DFT results

[r2SCAN] In2AlP3 (Pm), Zn incorporated on the Al sublattice (site 2 of 2), 1 in 4: calculated max. energy gap near E_F = 1.670 eV, calculated gap between the highest occupied and lowest unoccupied levels = 0.000 eV
[PBEsol] Ba2NiP (R3m), La incorporated on the Ba sublattice (site 2 of 2), 1 in 14: energy of substitution = -0.32 eV